Calculations on InIrZrMg (No. 216) (+1.5% biaxial strain in the (001) plane) with PET-OMat-S (machine-learned potential) yield a volume of 18.4 Å³/atom.